Simulation summary

At the DFT-r2SCAN level, GeHf3Si5 [F222, #22] shows an E_form of -0.47 eV per atom.
According to r²SCAN+rVV10, laitakarite (Bi4Se3) [R-3m, #166] has an E_form of -0.31 eV per atom.